compound	space group	case	theory	remark	result
La2SbF2Cl	P4mm	neutral F vacancy, 24-atom cell	hybrid DFT (HSE06)	-	computed widest gap near the Fermi level 0.449 eV; computed gap between filled and empty levels 0.449 eV; net spin moment of the cell 1 μB; largest spin moment on one atom 0.046 μB
TiPbCl3I3	P3, no. 143	-	PET-OMat-S+D3(BJ) (machine-learned potential)	-	elastic constant C44 2.07 GPa; Poisson's ratio (Hill average) 0.304
GeSi3C3Sn	Pmm2, no. 25	neutral vacancy on the tin sublattice (VSn), 32-atom supercell, referenced to the pure elements	PBE+D3(BJ)	doubtful: it includes the strain energy of another functional's geometry	defect formation energy 0.41 eV
Bi2Te2Se	R-3m	sheet, 1 layer	PBE0@PBE	-	ionization energy 6.00 eV
aluminum nitride (AlN)	-	isolated sheet	DFT (PBEsol)	-	ionization energy 5.42 eV
SrBaF4	R-3m, no. 166	-	WC	-	mean electron mass 0.50 m_e
Ge2SSe	P21/m, no. 11	-	rev-vdW-DF2	-	mean electron mass 0.26 m_e
MgZnNF	P-6m2	(11-20) surface, 5.3 Å film	PW91	doubtful: it includes the strain energy of another functional's geometry	surface energy 0.73 J/m2